Calculated properties

gaseous Fe(CO) (name: carbonyliron) was studied in binary-encounter-Bethe (BEB) theory on Hartree-Fock orbitals with an ωB97M-V threshold (remark: not checked against measurements; a ground state's spin is unsure), where its electron-impact total ionization cross section (TICS) at 8 eV equals 0.549 Å², its electron-impact total ionization cross section (TICS) at 10 eV equals 1.29 Å², its electron-impact total ionization cross section (TICS) at 12 eV equals 1.89 Å² and its electron-impact total ionization cross section (TICS) at 15 eV equals 2.56 Å².